DFT results

Calculations on a FeB4 contact to 6H-SiC(0001) with r2SCAN with HSE06 band edges (remark: this method failed its lab check) yield an n-type barrier height of 0.19 eV and a p-type barrier height of 2.72 eV.